Calculated properties

Within RPBE//r²SCAN+rVV10, the reaction nPrCOOH → C4H7O2* + H* (by C-H scission; nPrCOOH = butanoic acid) on bare Mo(110) (1.12 nm² cell) (remark: not checked against measurements) is found to have a reaction energy from the separated reactants to the adsorbed products, with the surface annealed of -0.24 eV. Within r²SCAN+rVV10//rev-vdW-DF2, C* on Hf/N-terminated HfN(100) (remark: the same calculation in rev-vdW-DF2 missed its lab check; the program warned about an electronic state) is found to have a formation energy relative to CH4(g) and H2(g) of 2.62 eV. CH2C on Co/Si-terminated CoSi2(110) was studied in RPBE//rev-vdW-DF2 (remark: the same calculation in rev-vdW-DF2 missed its lab check), where its formation energy relative to CH4(g) and H2(g) equals 3.06 eV. Within r²SCAN + defect scattering theory, a substitutional chlorine impurity at the rhodium site in Rh2Si (Pnma) (Rh (4c), 1NN: Si, 2.39 Å) (remark: not checked against measurements; another form has nearly the same energy) is found to have an isotropic average of the dilute-limit defect resistivity per at.% of 65.2 μΩ cm per at.%, a dilute-limit defect resistivity per at.% for current along a of 69.3 μΩ cm per at.%, a residual resistivity increase per at.% of defects along [010], dilute limit of 73.5 μΩ cm per at.% and an out-of-plane (c-axis) residual resistivity per at.%, dilute limit of 52.9 μΩ cm per at.%. As on Si's site next to a vacancy of Si in diamond cubic Si (Fd-3m) (charge 0, spin 1/2, about Cs symmetry, nucleus: Si with 4 Si at 2.36 Å, 5.92 Å from the atom with the most spin, mean of 2 alike) was studied in DFT-HSE06 (remark: the isotropic part lacks core polarization), where its weakest principal silicon-29 hyperfine coupling equals -9.27 MHz, its ²⁹Si principal hyperfine coupling constant (intermediate in magnitude) equals -9.69 MHz and its largest-magnitude principal value of the ²⁹Si hyperfine tensor equals -15.3 MHz. An N atom (bonded to H and 2 C, and to Si of the surface) of intact adsorbed HNMe2 on α-cristobalite SiO2(101) with 4.9 F per nm² (coverage 0.61 per nm²) was studied in r²SCAN+rVV10, where its d(N–H) equals 1.02 Å, its d(N–C) equals 1.48 Å, its adsorbate–surface N–Si bond length equals 2.07 Å and its height along the surface normal, measured from the adsorbate-free slab's topmost heavy atom equals 0.5 Å. Within DFT-HSE06, a Si-on-O substitution (Si_O) in alpha-Al2O3 (#167) (remark: the host's gap may be too narrow) is found to have a (4+/3+) level relative to the valence band maximum of 4.35 eV, a (4+/3+) level's depth below the conduction band minimum of 3.76 eV, a (0/1-) level relative to the valence band maximum of 5.64 eV, a (0/1-) level's depth below the conduction band minimum of 2.47 eV, a (1-/2-) level relative to the valence band maximum of 6.51 eV and a (1-/2-) level's depth below the conduction band minimum of 1.60 eV. An Al atom (bonded to O and 2 C, and to N of the surface) of intact adsorbed AlMe2(OiPr) on AlN(0001), with NH2 on three in four of the top Al atoms and NH3 on the rest (coverage 1.00 per nm²) was studied in HSE06 ΔSCF on r²SCAN+rVV10 geometries (remark: its lab check passed, but had no case like this; the slab has an unscreened polarization field; the slab's own field lowers the top's lines by roughly 0.55 eV against the substrate's), where its ΔEB(Al 2p3/2) relative to the substrate line equals -0.70 eV. A Zn atom (bonded to 4 O; 2.82 Å from the defect) at interstitial H (charge +1; as a hydroxyl; nearest metals Zn at 2.5 Å, In at 2.7 Å, Zn at 2.7 Å, In at 2.8 Å and Zn at 2.8 Å) in amorphous 3:1:1 indium-gallium-zinc oxide was studied in LAK on r²SCAN geometries (remark: such values missed their lab check; a learned potential made the glass; the sign means little, as η is near 1), where its C_Q(⁶⁷Zn) equals -27.3 MHz. an O vacancy close to the interface of a HfO2/SiO2 gate stack on Si0.75Ge0.25(001) biaxially strained to match Si (1.2 Å into the amorphous SiO2 from interface 1, the upper (001) face of Si0.75Ge0.25 against SiO2, total charge 0, reaction: Si-Si + H2 → Si-H + H-Si) was studied in RPBE (remark: one path at one site in one model; not checked against measurements), where its Ea,fwd equals 2.19 eV, its backward barrier equals 2.52 eV and its reaction energy ΔEr (EFS − EIS) equals -0.33 eV. A surface O atom (bonded to H and Ti, and to Ti of the adsorbate; donating an H bond to O; level with the adsorbate-free surface's top heavy atom) beside the adsorbed product of the step O-Ti(OiPr)3* + O3 → O-Ti(OiPr)2(OCMe2-OOOH)* (earlier: Ti(OiPr)4 binds at O-H and loses OiPr as iPrOH) on hydroxylated anatase TiO2(001) at a terminal OH coverage of 4.7 nm⁻² (coverage 0.78 × 10¹⁴ cm⁻²) was studied in PBEsol ΔSCF on r²SCAN+rVV10 geometries (remark: its lab check passed, but had no case like this; the real surface's full reconstruction is left out; the product may have lower forms), where its O 1s binding energy (referenced to the vacuum level of the adsorbate-free surface, calibrated to one measured line) equals 536.79 eV and its ΔEB(O 1s) relative to the substrate line equals 1.10 eV. Within HSE06 on r²SCAN geometries, an O atom (bonded to 4 Zn; 1.81 Å from the defect) at an O vacancy holding two H (charge +2; as one H on metal and a hydroxyl; the missing O was bonded to 3 In and 1 Zn; nearest metals Zn at 1.9 Å, In at 2.2 Å, In at 2.2 Å, In at 2.7 Å and Zn at 3.3 Å) in In-Zn-O in the amorphous phase (In:Zn at. ratio 1:1) (remark: such values missed their lab check; a learned potential made the glass; the structure isn't a minimum in HSE06) is found to have an oxygen-17 quadrupolar coupling C_Q of 2.18 MHz. Within LAK on r²SCAN geometries, a Ga atom (bonded to 4 O; 3.14 Å from the defect) at an O vacancy holding one H (charge -1; as H on metal; the missing O was bonded to 2 Ga and 1 Zn; nearest metals Ga at 1.3 Å, Ga at 2.0 Å, Zn at 2.1 Å, Ga at 3.1 Å and Ga at 3.3 Å) in amorphous Ga-Zn oxide (Ga:Zn = 2:1) (remark: such values missed their lab check; a learned potential made the glass; metals trap two of the electrons, and in HSE06 such forms are almost never as stable as charge +1) is found to have a gallium-71 quadrupolar coupling C_Q of -8.3 MHz. SiHN(CH3)2* → N(CH3)2* + SiH* on Ni/Si-terminated NiSi(111) was studied in rev-vdW-DF2 (remark: not checked against measurements), where its energy of reaction with all species adsorbed separately equals -0.39 eV. Within CCSD(T)//ωB97X-D3(BJ), the gas-phase electron-impact dissociative ionization Nb(O)H + e⁻ → O⁺ + NbH + 2e⁻ (remark: not checked against measurements; some of this molecule's thresholds have a large triples correction) is found to have a thermochemical reaction threshold ΔE(0 K) of 21.26 eV. Within LAK + Landauer transport, the hcp-Ru(0001)/CsCl-type-OsSi(110) interface (layers bottom-up, 15:8 surface cells, max. strain 1.2%, close-packed directions parallel) (remark: the same calculation in r2SCAN missed its lab check on sharp joins of pure metals; an idealized interface) is found to have an ASR (area-specific resistance) of 4.39 fΩ m², an electron reflection coefficient R (mean), bottom Ru side incidence of 89.7 %, a mean electron reflection probability for incidence from the upper OsSi of 61.7 % and a Landauer–Büttiker conductance per unit area of 0.1724 ×10¹⁵ S/m². Within r²SCAN+rVV10, the reaction Ru(EtCp)(NC4H4) → Ru(EtCp)* + NC4H4* (Ru(EtCp)(NC4H4) = (ethylcyclopentadienyl)(pyrrolyl)ruthenium) at a full inhibitor layer of butanethiol (bound by BuSH → C4H9S* + ½ H2; 5.7 per nm²), less one molecule per cell, on bare Ru(0001) (1.57 nm² cell) (remark: not checked against measurements; an unconfirmed saddle; the inhibitors move aside, over an unknown barrier; the top may be a constrained point on the way into the layer) is found to have a transition-state energy relative to the separated reactants of 2.07 eV, an activation energy Ea referenced to the adsorbed state of 2.72 eV and an increase in TS energy caused by the inhibitor, relative to the uninhibited surface, each at its best site of 5.66 eV. An ordered monolayer of the phosphonic acid C12H27O3P (R-PO(OH)2 → RPO3H* + ½ H2, R = dodecyl) on clean gold (111) surface (molecules packed at 4.58 per nm², 1 to a cell) was studied in rev-vdW-DF2 (remark: not checked against measurements; without the herringbone reconstruction), where its grafting energy per molecule from the vapour onto the ungrafted surface (favourable when negative) equals -1.38 eV, its monolayer formation energy per unit area from the uncoated surface and the gas (negative if favourable) equals -6.3 eV/nm² and its work function of the bare surface equals 5.44 eV. An O atom (in C6H15O3Si; bonded to C and Si) of the adsorbed product of the step O-H* + Si(OEt)4 → O-Si(OEt)3* + EtOH on amorphous InGaZnO4 with 6.9 OH per nm² (coverage 0.86 per nm²) was studied in HSE06 ΔSCF on r²SCAN+rVV10 geometries (remark: its lab check passed, but had no case like this; one small patch, and a learned potential made the glass; the surface is metastable, as it has a lower form; the product may have lower forms), where its O 1s binding energy (referenced to the vacuum level of the adsorbate-free surface, calibrated to one measured line) equals 536.84 eV and its ΔEB(O 1s) relative to the substrate line equals 2.31 eV. wurtzite-type Ga0.75Sc0.25N with charge-balanced vacancy concentrations of 2.08% on the cation sublattice and 2.08% on the N sublattice (unstressed, disorder represented by a single Ga35Sc12N47 quasirandom cell) was studied in DFT-PBEsol (remark: not checked against measurements), where its √(C33^D/ρ) equals 7.00 km/s. Sn_i (intralayer) in free-standing monolayer 1T-SnSe2 was studied in DFT-HSE06 (remark: depends on the cell's size; the same atoms are lower as another defect; not checked against measurements), where its E_f (q = 0) vs. α-Sn equals 1.10 eV, its formation energy of the neutral defect under Sn-rich conditions equals 1.10 eV and its formation energy of the neutral defect under Se-rich conditions equals 2.32 eV. HNMe2 adsorbed on hydroxylated rutile SnO2(110), with 4.7 terminal OH and 4.7 bridging OH per nm² (0.78 intact molecules per nm²) was studied in r²SCAN+rVV10, where its deformation energy of the surface equals 0.21 eV, its molecular deformation energy on adsorption equals 0.01 eV, its interaction energy between the deformed adsorbate and the deformed surface equals -0.93 eV and its nonlocal correlation contribution to the adsorption energy (dispersion) equals -0.21 eV. Within rev-vdW-DF2, adsorbed CH3C(C)(CH3)NH2 on Rh(111) is found to have a Bader charge on the adsorbate (net) of -0.08 e, a ΔΦ_ads at an area of 1.01 nm² per adsorbate of -1.27 eV and a highest-frequency harmonic mode of the adsorbate of 3439 cm^-1. Within r²SCAN + transition-state theory, amorphous indium zinc oxide (In:Zn = 1:2 in atomic ratio) with interstitial hydrogen (sample average) (remark: a learned potential made the glass; the activation energy is too high, to judge by measurements) is found to have an Ea of defect diffusion in charge state +1, 100–400 °C of 1.25 eV.